Simulation summary

Formula & Space group & System & Functional & Remark & Result \\
\hline
Fe3As & P63/mmc & (10-10) surface, 8.7 Å film & PBEsol+DMFT & - & maximum dynamically screened moment of a d shell in the paramagnetic state 2.218 Bohr magnetons; maximum instantaneous local moment of a d shell 2.554 Bohr magnetons \\
orthorhombic ordered LaAs$_{0.8}$Sb$_{0.2}$ & Immm, orthorhombic & - & r2SCAN & - & unit-cell parameter a 4.426 Å; b-axis lattice constant 6.288 Å; c 22.20 Å \\
rhombohedral Al$_{4}$Pt$_{3}$Rh & R3, rhombohedral & neutral aluminum monovacancy (next to 6 Al, 6 Pt and 1 Rh), 32-atom cell, from the pure elements & MS-B86bl & doubtful: it includes the strain energy of another functional's geometry & formation enthalpy 3.23 eV \\
Cu2CdGeS3Te & Cm & P substituting for S (site 1 of 2), 1 in 12 & r2SCAN & - & unit-cell parameter a 8.060 Å; b-axis lattice constant 7.935 Å; c 6.706 Å; doped-site bond distance d$_{avg}$, averaged over the 4 nearest neighbours 2.304 Å; lattice volume change on a per-atom basis 0.083 % \\
tetragonal NiWV$_{2}$ & P4/mmm, tetragonal & - & r2SCAN & - & volume per atom 13.2 Å3/atom \\
LaScNiP2 & P63mc & (10-10) surface, 3.5 Å film & r2SCAN & - & E$_{vac}$ − E$_{VBM}$ 2.71 eV \\
monoclinic ordered PtSe$_{1.5}$Te$_{0.5}$ & C2/m, monoclinic & chromium on the platinum site (next to 5 Se and 1 Te), 1 in 12 & r2SCAN & doubtful: it includes the strain energy of another functional's geometry & ΔE$_{sub}$ -0.80 eV \\
trigonal Pd$_{3}$HfTe$_{7}$Se & P3m1, trigonal & nickel on the palladium site (site 3 of 3), 1 in 9 & rVV10 & - & ΔE$_{sub}$ 0.26 eV \\
Ca7CuPt2O12 & C2 & In substituting for Pt, 1 in 4 & Hartree-Fock & - & net spin magnetization integrated over the cell 1 Bohr magnetons; maximum site-projected spin moment 0.926 Bohr magnetons \\
rhombohedral Ni$_{3}$Si$_{4}$ & R$\bar{3}$m, rhombohedral & (11$\bar{2}$0) slab, 7.2 Å film & SevenNet-l3i5 (machine-learned potential) & - & γ$_{surf}$ 1.49 J/m² \\
Hf10VSnSb4 & C2 & Ta substituting for Hf (6-fold site), 1 in 20 & r2SCAN & - & near-Fermi-level density of states (DOS, window half-width ≈ 0.4 eV) 0.714 states/eV per atom \\
trigonal Sn$_{2}$AgPd & P$\bar{3}$m1, trigonal & (11$\bar{2}$0) slab, 10.4 Å film & mBEEF & - & near-Fermi-level density of states (DOS, window half-width ≈ 0.2 eV) 0.426 states/eV per atom \\